cubic SiC (3C, F-43m) with 3.12% of the carbon atoms replaced by manganese (1.5×10²¹ cm⁻³) (neutral dopant array, unrelaxed cell (undoped r2SCAN lattice), site symmetry m, SOC off) was studied in LAK on r2SCAN geometries (remark: not checked against measurements; another form is close in energy, and other methods may prefer it; the valence band edge is ill-defined), where its calculated mean energy of the second-lowest minority-spin Mn d level in the gap (above the valence band edge) equals 1.21 eV, its calculated bottom of the second-lowest minority-spin Mn d level in the gap (above the valence band edge) equals 1.07 eV, its calculated top of the second-lowest minority-spin Mn d level in the gap (above the valence band edge) equals 1.26 eV, its filling of the second-lowest minority-spin Mn d level in the gap equals 100 % and its share on Mn of the second-lowest minority-spin Mn d level in the gap equals 62 %.